First-principles data

Q: What does optB88-vdW//rev-vdW-DF2 give for the reaction Rh(acac)(cod)* → Rh(acac)* + cod* on Rh(211) precovered with 5.6 CH3 per nm² (1.78 nm² cell, acac: acetylacetonate, cod: 1,5-cyclooctadiene) (remark: the same calculation in rev-vdW-DF2 missed its lab check on clean surfaces' barriers; the layer rearranges into a higher form than its reference, and a lower one may exist; a lower path may have been missed; DFT didn't follow the whole path)?
A: The forward activation barrier from the adsorbed reactant is 3.00 eV and the TS energy vs. gas-phase reactant is 1.88 eV.

Q: What does transition-state theory on rev-vdW-DF2//r²SCAN+rVV10 give for the reaction PH2C(CH3)3(g) → PHC(CH3)3* + H* (dissociative adsorption; PHC(CH3)3 goes to the In atom and H to the As atom) at a threefold atom at the trench's edge and the dimer atom that it bears (bare In and bare As) on InAs(001)-β2(2×4), clean (2.96 nm² simulation cell) (remark: r2SCAN+rVV10 missed its lab check on barriers)?
A: The log10 of the rate constant in s⁻¹ from the adsorbed state at 400 °C is 4.3, the log10 of the rate constant in s⁻¹ from the adsorbed state at 550 °C is 5.9 and the log10 of the rate constant in s⁻¹ from the adsorbed state at 700 °C is 7.0.

Task: estimate the ωB97M-V/SMD//B3LYP-D4 result for the Nb-N bond-breaking reaction in wet etching of an oxidized niobium nitride surface (modeled as the cluster NbO(OH)2-NHNbO(OH)2) by aqueous HF (3 further explicit waters, etchant at 1 mol/L, a path on which the metal first binds the new group) (remark: this method missed its lab check; the metal has fewer neighbors than in many solids, so may react far more easily than its film; the metal may hold too few waters; ωB97M-V's barriers on metals are below measured ones; forms with a further bridge, which can be much lower, were left out).
Answer: electronic part (gas phase) of the Gibbs activation barrier at 25 °C -8.9 kJ mol⁻¹, continuum solvation correction ΔΔG_solv to the free-energy barrier at 25 °C 51.8 kJ mol⁻¹, zero-point vibrational energy (ZPVE) contribution to the Gibbs energy of activation at 25 °C -12.1 kJ mol⁻¹, thermal enthalpy correction to ΔG‡ (excluding ZPE) at 25 °C 0.3 kJ mol⁻¹ and entropic barrier −TΔS‡ at 25 °C -1.8 kJ mol⁻¹

Task: estimate the r2SCAN meta-GGA result for an O atom (bonded to 3 In and 1 Ga; to 3 In without the defect; 3.03 Å from the defect) at an O vacancy holding one H (charge +1; as H on metal; the missing O was bonded to 3 In and 1 Ga; nearest metals In at 2.5 Å, In at 2.5 Å, In at 2.7 Å, Ga at 2.7 Å and In at 3.0 Å) in amorphous In-Ga oxide (In:Ga = 1:1) (remark: not checked against measurements; a learned potential made the glass; includes a lasting rearrangement of the glass; without the cell's charged background, about 0.2 eV higher per unit of positive charge; with the core hole its sign may differ).
Answer: O 1s BE shift (initial state only) vs. mean O BE of the defect-free film 0.14 eV and O 1s binding energy shift in the initial-state approximation, relative to the same atom without the defect 0.68 eV

Q: What does r²SCAN-D4/SMD//B3LYP-D4 give for HF cleavage of Si-C in SiF<sub>3</sub>-C<sub>6</sub>H<sub>5</sub>(aq), a cluster model of a low-κ film as made or after plasma (explicit solvation by 3 further H2O, 1 mol dm⁻³ etchant, by an associative mechanism) (remark: this method missed its lab check; the change with temperature is unreliable)?
A: The log10 of the reaction rate per bond in 1/s from the Eyring equation at 80 °C with 1 M etchant is -2.5.

Q: What does rev-vdW-DF2 on r²SCAN+rVV10 geometries give for the reaction Si-C + HBr → Si-Br + H-C of one molecule with one Si-C bond in SiOCN (amorphous, 11 at% H, model formula Si<sub>40</sub>O<sub>40</sub>N<sub>18</sub>C<sub>10</sub>H<sub>14</sub>) (at the bond with the most stable TS found) (remark: barely checked against measurements; the glass is a bond-switching model; probably about 0.2 eV too low, to judge by coupled cluster on molecules)?
A: The activation energy E<sub>a</sub> from the lowest-energy pre-reaction state at the bond is 1.25 eV.

Q: What does RPBE give for Ir hopping along the Rh/TiN coincidence interface (Rh(111) ∥ TiN(111), Ti-terminated) (16:13 surface unit cells, twist angle 13.9°, in-plane strain in TiN of -0.4% and -0.4%) (remark: the same calculation in r2SCAN missed its lab check; an idealized interface; metastable, as the host can rebuild around the defect)?
A: The segregation energy relative to the most stable site in bulk Rh (negative = favourable) is -0.06 eV.

Q: What does HSE06 on r²SCAN geometries give for a Ga atom (bonded to 5 O; 3.68 Å from the defect) at an O vacancy holding one H (charge -1; as H on metal; the missing O was bonded to 2 In, 1 Ga and 1 Zn; nearest metals In at 2.1 Å, Zn at 2.1 Å, Ga at 2.3 Å, In at 2.9 Å and Ga at 3.4 Å) in a-In–Ga–Zn–O with cation ratio In:Ga:Zn = 2:3:1 (remark: such values missed their lab check; a learned potential made the glass; it may ionize in a larger cell; metals trap two of the electrons, and in HSE06 such forms are almost never as stable as charge +1)?
A: The ⁷¹Ga NMR quadrupolar coupling parameter C_Q is -22.1 MHz.

Task: estimate the PBEsol ΔSCF on r²SCAN+rVV10 geometries result for a B atom (in BCl2; bonded to 2 Cl, and to F of the surface) of reacted BCl3 (split into BCl2F (with F from the slab, with no bond to the surface) and Cl (on Al)) on AlN(10-10), with one F on each top Al and one H on each top N (coverage 1.08 × 10¹⁴ cm⁻²) (remark: its lab check passed, but had no case like this; other products may be lower).
Answer: B 1s BE (vs. E<sub>vac</sub> of the adsorbate-free surface, one-point calibration to experiment) 200.13 eV

Task: estimate the transition-state theory on r²SCAN+rVV10 result for the reaction Nb-O + HBr → Nb-Br + H-O of one molecule with one Nb-O bond in glassy Nb<sub>2</sub>O<sub>5</sub> (one typical bond, r = 1.94 Å, θ(Nb–O–Nb) = 166°, nearest neighbors of attacked Nb: 7 O, of leaving O: 2 Nb) (remark: not checked against measurements; a learned potential made the glass; may be several orders of magnitude too high; the search is unsure in glasses with a metal; the attacked bond doesn't fully break; no tunnelling or back reaction).
Answer: decadic logarithm of the rate coefficient in s⁻¹ for a molecule in the site neighbouring the bond at 25 °C 10.1 and log₁₀ of the pseudo-first-order rate constant per bond in s⁻¹, in equilibrium with gas at 1 bar and 25 °C -13.7

Task: estimate the RPBE//rev-vdW-DF2 result for acetylacetonate adsorbates on iridium (100) (1.86 nm² cell, acac: acetylacetonate) (remark: not checked against measurements).
Answer: adsorbate formation energy, averaged over all adsorbates at 4.3/nm², with respect to CH<sub>4</sub>(g), H<sub>2</sub>O(g) and H<sub>2</sub>(g) 7.43 eV

Q: What does r²SCAN on r²SCAN+rVV10 geometries give for an N atom (bonded to 2 C and Hf, and to Hf of the surface; N-C 1.47 Å, N-Hf 2.29 Å, N-surface Hf 2.22 Å) of intact adsorbed HfCp(NMe2)3 on clean (001) face of HfO<sub>2</sub> in the monoclinic phase (coverage 0.95 × 10¹⁴ cm⁻²) (remark: the surface is metastable, as it has a lower form; partly dissociated, with a bond stretched by over 18%; a bond of the surface opens)?
A: The ground-state partial charge on N from Bader analysis is -1.30 e, the Bader charge on N in the core-hole state, including the charge of the hole is -1.22 e and the Bader electron gain ΔN of the adsorbate in response to core ionization (overestimates the transferred charge) is 0.23.

Task: estimate the optB88-vdW//rev-vdW-DF2 result for the reaction MoBr4* + SiI3* → MoBr3* + SiBrI3* on Si-terminated hexagonal MoSi2(10-11) (remark: the same calculation in rev-vdW-DF2 missed its lab check; the surface itself rearranges; an adsorbate has partly split; close to its periodic image, so may depend on the cell's size; the path's real top is probably higher; only an estimate, as no saddle converged; further bonds break past the saddle).
Answer: barrier height from the separately adsorbed reactants 0.93 eV

Q: What does LAK on r²SCAN geometries give for an O atom (bonded to 2 Ga and 2 Zn; to 1 Ga and 2 Zn without the defect; 3.29 Å from the defect) at an O vacancy holding one H (charge -1; as H on metal; the missing O was bonded to 3 Ga; nearest metals Ga at 1.2 Å, Ga at 1.8 Å, Ga at 2.8 Å, Ga at 2.9 Å and Zn at 3.5 Å) in amorphous Ga-Zn oxide (Ga:Zn = 2:1) (remark: such values missed their lab check; a learned potential made the glass; metals trap two of the electrons; the sign means little, as η is near 1)?
A: The ¹⁷O C_Q is -1.77 MHz.

Task: estimate the transition-state theory on r²SCAN+rVV10 result for the ligand transfer F* + SiBr4 → Br* + SiFBr3, which hands Br to a top Al atom (originally bonded to 2 O and 2 F) on amorphous Al2O3 with 7.2 F per nm² (1.11 nm² cell) (remark: this method missed its lab check on barriers; one patch of a glass that a learned potential made; the surface is metastable, as it has a lower form).
Answer: log10 of the rate per vacant site in s⁻¹ for barrier crossing from the gas phase, 1 Torr and 150 °C -1.4, log10 of the rate per vacant site in s⁻¹ for barrier crossing from the gas phase, 1 Torr and 250 °C -1.1, log10 of the rate per vacant site in s⁻¹ for barrier crossing from the gas phase, 1 Torr and 350 °C -0.8, log10 of the rate constant (s⁻¹) from the adsorbed state at 150 °C 3.4, log10 of the rate constant (s⁻¹) from the adsorbed state at 250 °C 5.1 and log10 of the rate constant (s⁻¹) from the adsorbed state at 350 °C 6.2

Task: estimate the transition-state theory with Eckart tunneling on r²SCAN-D4//ωB97X-D3(BJ) result for the vapor-phase conversion of Mo(CH<sub>3</sub>)<sub>2</sub>F<sub>4</sub> and Al(CH<sub>3</sub>)<sub>3</sub> into Mo(CH<sub>3</sub>)<sub>3</sub>F<sub>3</sub> and Al(CH<sub>3</sub>)<sub>2</sub>F by exchange of ligands (remark: not checked against measurements; a lower saddle may exist; overstated, as the saddle lies below the reactants; the pair may be trapped as a complex).
Answer: log10 of the high-pressure-limit rate constant (cm³ molecule⁻¹ s⁻¹) at 100 °C -11.8, log10 of the high-pressure-limit rate constant (cm³ molecule⁻¹ s⁻¹) at 200 °C -12.7, log10 of the high-pressure-limit rate constant (cm³ molecule⁻¹ s⁻¹) at 300 °C -13.2 and log10 of the high-pressure-limit rate constant (cm³ molecule⁻¹ s⁻¹) at 400 °C -13.6